{"compound": "CH₃ on the (0001) surface of ruthenium precovered with 9.8 CO species per nm²", "system": "surface cell area 1.02 nm²", "method": "RPBE//rev-vdW-DF2", "remark": "the same calculation in rev-vdW-DF2 missed its lab check on clean surfaces", "E_ad (negative = bound) [eV]": -1.14, "ΔΔE_ads vs. clean surface (positive = weaker binding) [eV]": 0.64}